Simulation summary

scission of surface-bound CCHCHCHCO into surface-bound CHCHCHC and CO on Rh(100) was studied in r2SCAN+rVV10//rev-vdW-DF2 (remark: not checked against measurements), where its reaction energy (each species adsorbed separately) equals -0.71 eV.

Within r2SCAN+rVV10//rev-vdW-DF2, the Cl-transfer step Al(CH₃CH(CH₂)CH₃)3* + CuCl* → Al(CH₃CH(CH₂)CH₃)3Cl* + Cu* on Al/Cu-terminated η2-CuAl(001) (b < c < a axis setting) (remark: this method puts whole depositions too far uphill; a pose with a barely broken bond is lower) is found to have a reaction energy (each species adsorbed separately) of 0.49 eV.

The reaction N-Zr(NEtMe)3* + N2H4 → N-Zr(NEtMe)2(NHNH2)* + HNEtMe (co-reactant's ligand exchange; following N-H* + Zr(NEtMe)4 → N-Zr(NEtMe)3* + HNEtMe; the grafted Zr is bonded to one NH and one NH2 of the surface) on β-Si3N4(0001) with 6.0 NH2 and 6.0 NH per nm² (1.50 nm² cell) was studied in rev-vdW-DF2//r2SCAN+rVV10 (remark: not checked against measurements), where its reaction energy (from the separated reactants to the separated products) equals 0.28 eV, its reaction energy (from the separated reactants to the separated products, at the best site found) equals -0.42 eV, its reaction energy (from the separated reactants to the adsorbed products, before desorption) equals 0.17 eV and its desorption energy of the gaseous product equals 0.11 eV.

The etch step (*O)SiF3 + HF(g) + NH3(g) → *OH + NH3(g) + SiF4(g) (HF breaking the last Si-O back bond, with NH3 as the proton's relay; once the site has reacted with 1 HF) on amorphous SiO2 with 4.1 OH per nm² (at a site where one Si atom starts bonded to F at 1.56, F at 1.57, F at 1.57, O at 1.59 Å, 1.45 nm² cell) was studied in rev-vdW-DF2//r2SCAN+rVV10 (remark: not checked against measurements; one patch of a glass that a learned potential made; one site of one small amorphous model; the product is barely a minimum; the surface is metastable, as it has a lower form), where its reaction energy (from the separated reactants to the adsorbed products, before desorption) equals -1.05 eV.

Within PBE0-D3(BJ) on r2SCAN+rVV10 geometries, the reaction Si-O + H2 → Si-H + H-O of one molecule with one Si-O bond in borosilicate glass (Si₃₀B₈O₇₂ model, Si:B = 15:4) (at one 1.62 Å bond picked for a low transition state, with the attacked Si bonded to 4 O, and the leaving O to 1 B and 1 Si at an angle of 136° to the bond) (remark: the same calculation in r2SCAN+rVV10 missed its lab check on reaction energies; the glass is a bond-switching model) is found to have a reaction energy (from the free gas and the empty glass, negative if favourable) of 0.80 eV.

the reaction Ta(CH3NCH2)(N(CH3)2)4* → Ta(N(CH3)2)4* + CH3NCH2* on N-terminated ε-TaN(10-11) was studied in rev-vdW-DF2 (remark: this method puts whole depositions too far uphill), where its reaction energy (each species adsorbed separately) equals -2.31 eV.

Within RPBE//rev-vdW-DF2, ligand dissociation Al(acac)(CH₃)₂* → Al(acac)(CH₃)* + CH₃* on the Pt(111) surface (acac: acetylacetonate) (remark: this method puts whole depositions too far uphill; a bond is so stretched that an adsorbate may be little more than its pieces) is found to have a reaction energy (each species adsorbed separately) of -1.65 eV.

the reaction CHCHCCHCH* → CHCHCCH* + CH* on Ir(100) was studied in RPBE//rev-vdW-DF2 (remark: not checked against measurements), where its reaction energy (each species adsorbed separately) equals -0.14 eV.

the reaction Al(C2H5)(dmap)* → Al(C2H5)* + dmap* on Al/Cu-terminated θ-CuAl2(101) (dmap: 1-dimethylamino-2-propoxide) was studied in optB88-vdW//rev-vdW-DF2 (remark: this method puts whole depositions too far uphill), where its reaction energy (each species adsorbed separately) equals 0.51 eV.

Within RPBE//rev-vdW-DF2, SiH₂I₂(a) → SiHI₂(a) + H(a) on Si-terminated CoSi₂(111) predosed to a coverage of 5.4 Co atoms/nm² (1.12 nm² cell) (remark: not checked against measurements; an adsorbed state may be short-lived; it may split as it lands) is found to have a reaction energy (each species adsorbed separately) of -0.64 eV.

Within HSE06-D3(BJ)//r2SCAN+rVV10, the etch step (*Ge)2(*GeH)Ge(NH2) + HCl(g) → (*Ge)2GeCl(NH2) + *GeH2 (HCl breaking the Ge-Ge dimer bond) on (2×1) Ge(100) with one hydrogen atom chemisorbed on each atom of the surface dimers (1.28 nm² cell) (remark: not checked against measurements) is found to have a reaction energy (from the separated reactants to the product) of -0.71 eV.

Within r2SCAN+rVV10, the ligand transfer F* + AlCl2(CH3) → Cl* + AlFCl(CH3), which hands Cl to a top Hf atom (originally bonded to 5 F and 3 O) on HfO₂(1̄11) (monoclinic, fluorinated surface, 18.3 F/nm²) (1.31 nm² cell) (remark: not checked against measurements; other bonds change too; the starting site has a lower form; the surface is metastable, as it has a lower form) is found to have a reaction energy (from the separated reactants to the separated products) of 0.49 eV, a reaction energy (from the separated reactants to the adsorbed products, before desorption) of 0.00 eV and a desorption energy of the gaseous product of 0.49 eV.

The etch step (*Si)SiH3 → *SiH + SiH2(g) (SiH2 leaving; once the site has reacted with 2 H2) on Si0.5Ge0.5(100)-(2×1), with one H on each dimer atom (at the Si that starts bonded to H at 1.48, H at 1.48, H at 1.49 and Si at 2.35 Å, whose 1.48 Å bond breaks, whose 2.35 Å bond breaks, 1.22 nm² cell) was studied in RPBE//r2SCAN+rVV10 (remark: r2SCAN+rVV10 missed its lab check on desorption; may include the relief of strain in an etched pit; one random arrangement of the alloy), where its reaction energy (to the separated products) equals 1.97 eV.

The reaction H2O(g) → OH* + H* (dissociative adsorption; OH goes to the In adatom and H to the N rest atom) at an adatom and the nearest rest atom (bare In and bare N) on clean (2×2)-reconstructed InN(0001̄) with indium adatoms (1.30 nm² cell) was studied in RPBE//r2SCAN+rVV10 (remark: not checked against measurements), where its reaction energy (from the separated reactants to the product) equals -2.29 eV.

the surface reaction Al(CH₃CH(CH₂)CH₃)2Cl(ads) → Al(CH₃CH(CH₂)CH₃)2(ads) + Cl(ads) on NiAl(100) with Al termination was studied in rev-vdW-DF2 (remark: this method puts whole depositions too far uphill), where its reaction energy (each species adsorbed separately) equals -0.22 eV.

Within rev-vdW-DF2, the reaction CH3OH* → CH3* + OH* on Mo/Si-terminated tetragonal MoSi2(110) (remark: not checked against measurements) is found to have a reaction energy (each species adsorbed separately) of -0.75 eV.

The reaction SH* → S* + H* (decomposition of an adsorbed fragment; the group's H moves to a surface As atom that is bonded to its site) at two bonded surface atoms (Ga-SH and As-H) on otherwise clean GaAs(110) (1.35 nm² cell) was studied in rev-vdW-DF2//r2SCAN+rVV10 (remark: not checked against measurements), where its reaction energy equals 1.15 eV and its reaction energy (to the product, at the best site found) equals 0.64 eV.

The etch step *OH + *OH → *O + H2O(g) (H2O forming from OH and a neighbouring OH; once the site has reacted with 2 HF) on pristine monoclinic ZrO₂(001) (1.07 nm² cell) was studied in r2SCAN+rVV10 (remark: not checked against measurements; the initial surface may have a lower form; the surface is metastable, as it has a lower form), where its reaction energy (to the separated products) equals 2.32 eV and its reaction energy (to the adsorbed products, before desorption) equals 1.00 eV.

Within optB88-vdW//rev-vdW-DF2, the reaction HCOOH* → HCO* + OH* on Mo(110) precovered with 10.7 CO per nm² (1.12 nm² cell) (remark: not checked against measurements) is found to have a reaction energy (each species adsorbed separately) of -0.80 eV.

Within r2SCAN+rVV10, the etch step (*Si)Si(OH)3 + H2O(g) + H2O(g) → *SiH + H2O(g) + Si(OH)4(g) (H2O breaking the last Si-Si back bond, with a second H2O as the proton's relay; once the site has reacted with 2 H2O) on hydrogen-terminated silicon (110) with one Si-H bond per top-layer atom (1.25 nm² cell) (remark: not checked against measurements; may include the relief of strain in an etched pit) is found to have a reaction energy (from the separated reactants to the separated products) of -2.49 eV, a reaction energy (from the separated reactants to the adsorbed products, before desorption) of -3.24 eV and a desorption energy of both gaseous products of 0.75 eV.

Within rev-vdW-DF2, the elementary step SiIOC(CH₃)(CHC(CH₃)(O))(ads) → SiOC(CH₃)(CHC(CH₃)(O))(ads) + I(ads) on NiSi(010) with Ni/Si termination, indexed with axes b < a < c (remark: not checked against measurements) is found to have a reaction energy (each species adsorbed separately) of 0.06 eV.

Within RPBE//rev-vdW-DF2, the elementary step Rh(CO)₂* → Rh(CO)* + CO* over the Al/Rh termination of RhAl(110) after deposition of 11.9 Al atoms per nm² (1.01 nm² cell) (remark: this method puts whole depositions too far uphill; the surface itself rearranges) is found to have a reaction energy (each species adsorbed separately) of 0.14 eV.

the reaction CHC(C)CHCHC* → CHCCHCHC* + C* on Al-terminated Ni2Al3(10-11) was studied in rev-vdW-DF2 (remark: not checked against measurements), where its reaction energy (each species adsorbed separately) equals -0.79 eV.

Within r2SCAN+rVV10//rev-vdW-DF2, the elementary step CH₃CH₂OH* → CH₂CH₂OH* + H* on CO-covered Ru(0001) with 9.8 preadsorbed CO per nm² (1.02 nm² cell) (remark: not checked against measurements) is found to have a reaction energy (each species adsorbed separately) of -0.08 eV.

Within r2SCAN+rVV10//rev-vdW-DF2, CHOH(ads) → HCO(ads) + H(ads) on clean Si-terminated ZrSi₂(021), axes c < a < b (remark: not checked against measurements) is found to have a reaction energy (each species adsorbed separately) of -0.71 eV.

the reaction HMe-amd* → Me-amd* + H* on Co(0001) (HMe-amd: N,N'-dimethylacetamidine, Me-amd: N,N'-dimethylacetamidinate) was studied in optB88-vdW//rev-vdW-DF2 (remark: not checked against measurements), where its reaction energy (each species adsorbed separately) equals -0.43 eV.

The reaction Si-C + HBr → Si-Br + H-C of one molecule with one Si-C bond in hydrogen-free a-SiOC containing 9 at.% carbon (Si₄₂C₁₀O₆₄ cell) (at one 1.97 Å bond picked for a low product, with the attacked Si bonded to 3 O and 1 C, and the leaving C to 4 Si at angles of 100°, 110° and 111° to the bond) was studied in PBE0-D3(BJ) on r2SCAN+rVV10 geometries (remark: the same calculation in r2SCAN+rVV10 missed its lab check on reaction energies; the glass is a bond-switching model), where its reaction energy (from the free gas and the empty glass, negative if favourable) equals -2.35 eV.

The reaction Ga-O + HBr → Ga-Br + H-O of one molecule with one Ga-O bond in vitreous Ga₂O₃ (mean over 3 typical bonds) was studied in rev-vdW-DF2 on r2SCAN+rVV10 geometries (remark: the same calculation in r2SCAN+rVV10 missed its lab check on reaction energies; a learned potential made the glass; the search is unsure in glasses with a metal; many such bonds gave no path; at some sites the attacked bond doesn't fully break; at some sites it includes a lasting rearrangement of the glass), where its reaction energy (from the free gas and the empty glass, negative if favourable) equals 1.65 eV.

Within r2SCAN+rVV10//rev-vdW-DF2, the reaction AlHCl2* → AlHCl* + Cl* on Al/Ru-terminated RuAl(110) (remark: this method puts whole depositions too far uphill; the slab's lower magnetic state isn't used) is found to have a reaction energy (each species adsorbed separately) of -0.20 eV.

the reaction Ti(CH3)Cp2* → Ti(CH3)(Cp)* + (Cp)* on Si/Ti-terminated Ti5Si3(0001) was studied in r2SCAN+rVV10//rev-vdW-DF2 (remark: this method puts whole depositions too far uphill; run without spin, with rev-vdW-DF2's change with spin added; the program warned about an electronic state; an adsorbate's ring lies on the surface, and has nearly left its metal), where its reaction energy (each species adsorbed separately) equals -0.26 eV.

Within ωB97M-V//r2SCAN+rVV10, the ligand transfer F* + Zn(C2H5)2 → C2H5* + ZnF(C2H5), which hands C2H5 to a top Al atom (originally bonded to 5 F) on α-AlF₃(011̄2), five-coordinated site (1.92 nm² cell) (remark: not checked against measurements; the product has a lower form) is found to have a reaction energy (from the separated reactants to the separated products) of 1.69 eV and a desorption energy of the gaseous product of 2.41 eV.

Within optB88-vdW//rev-vdW-DF2, the reaction Si₂H₆* → 2 SiH₃* on Si-terminated NbSi₂(101̄2) precovered with 7.8 CH₃O per nm² (1.53 nm² cell) (remark: not checked against measurements; the surface itself rearranges; an adsorbed state may be short-lived; it may split as it lands; the layer rearranges into a higher form than its reference, and a lower one may exist) is found to have a reaction energy (each species adsorbed separately) of 0.67 eV.